PbBaSe2 in P63/mmc was studied in HSE12+SOC, where its wavenumber of the lowest-lying optical phonon at the Brillouin zone centre (negative if imaginary) equals 22.34 cm⁻¹.